DFT results

1. La2RuPtSi6 [Amm2]: r²SCAN density of states within about 0.4 eV of the Fermi level 0.310 states/eV per atom, shear modulus (Hill average) 67.22 GPa, Young's modulus (Hill average) 170.4 GPa, highest zone-centre vibration of the computed cell 408.0 cm⁻¹, energy of mixing from LaPtSi3 and LaRuSi3 in the I4mm structure -13.98 meV/atom, Poisson's ratio (Hill average) 0.267
2. RuIn3 [P42/mnm], +2.4% strain applied along the [110] axis: MACE-MPA-0 (machine-learned potential) lowest optical phonon at the zone centre (negative if imaginary) 48.99 cm⁻¹